DFT results

* MAX-phase Ti2GaC, (10-11)-oriented surface, terminated by half a plane of C, with Ga beneath: r2SCAN workfunction 4.24 eV
* Ba4LaO5 in I4, #79, (130)-oriented surface, O-terminated, with Ba4LaO3 beneath: r2SCAN workfunction 2.69 eV
* ZnNi4O8 in R-3m, #166, (0001)-oriented surface, Zn-terminated, with 4 O beneath: r2SCAN workfunction 3.08 eV
* SmCu4Ag in F-43m, #216, (100)-oriented surface, terminated by half a plane of Cu, with Ag beneath: r2SCAN workfunction 4.14 eV
* Ag2CrO2 in P-3m1, #164, (10-10)-oriented surface, AgO-terminated, with Cr beneath: r2SCAN workfunction 4.55 eV
* LaAgIn2 in Cmcm, (010) surface, ending in La over 2 In: r2SCAN workfunction 3.24 eV
* Ba5Sn3 in I4/mcm, (101) surface, ending in Ba over Sn, Ba, Sn, Ba and Sn: r2SCAN workfunction 2.76 eV
* La6SnBi in P4/mmm, #123, (101)-oriented surface, LaBi-terminated, with 2 La beneath: r2SCAN workfunction 3.07 eV